First-principles data

vdW-DF-C09 predicts that Bi substituting for W (site 1 of 2) in NbW2MoS8 [P3m1] (1 in 6) (remark: doubtful) has an average DOS within approximately ±0.4 eV of the Fermi level of 0.267 states/eV per atom.
DFT-PBE predicts that S on the N site (SN) (site 2 of 3) in C3Hf2N3Ti4 [C2] (1 in 9) has an average DOS within approximately ±0.4 eV of the Fermi level of 0.321 states/eV per atom.
DFT-PBEsol gives C4GePb6Sn [C2] an average DOS within approximately ±0.4 eV of the Fermi level of 0.224 states/eV per atom and a mixing energy relative to Pb3C2Ge and Pb3C2Sn in the C2221 structure of 7.104 meV/atom.
rev-vdW-DF2 predicts that B19 TiPt [Pmma] has an average DOS within approximately ±0.4 eV of the Fermi level of 1.005 states/eV per atom.
DFT-r2SCAN gives a neutral In monovacancy (VIn) (next to 6 Au, 1 Hf, 2 In and 3 Zr) in Au6HfIn6Zr3 [Fmm2] (32-atom cell) an average DOS within approximately ±0.4 eV of the Fermi level of 0.637 states/eV per atom.
optB88-vdW predicts that a neutral Hf-on-Ta antisite defect (HfTa) (site 3 of 3) in C6Hf2NbTa3 [Pm] (24-atom cell) has an average DOS within approximately ±0.4 eV of the Fermi level of 0.272 states/eV per atom.
DFT-r2SCAN predicts that C5HfTa7 [R3m] has an average DOS within approximately ±0.4 eV of the Fermi level of 0.389 states/eV per atom.
AM05 predicts that Hf on the Y site (HfY) in Ga4LiY [P-6m2] (16.7% Hf) (remark: doubtful) has an average DOS within approximately ±0.4 eV of the Fermi level of 0.186 states/eV per atom.
DFT-PBE gives N on the C site (NC) in a sheet of CNb2S2 (25% N) an average DOS within approximately ±0.4 eV of the Fermi level of 0.261 states/eV per atom.
DFT-PBE predicts that a neutral Mo-on-Cr antisite in CrMoCN [Pmm2] (32-atom cell) has an average DOS within approximately ±0.4 eV of the Fermi level of 0.437 states/eV per atom, a spin polarization near E_F of 3.35 % and a largest on-site spin moment of 0.140 μB.
DFT-PBEsol predicts that In substituting for Cu (7-fold site) in Cu3Se2 [Cm] (1 in 18) has an average DOS within approximately ±0.4 eV of the Fermi level of 0.501 states/eV per atom.
DFT-PBEsol predicts that half-Heusler CoSbV (remark: doubtful) has an average DOS within approximately ±0.4 eV of the Fermi level of 1.012 states/eV per atom and a spin polarization near E_F of 82.47 %.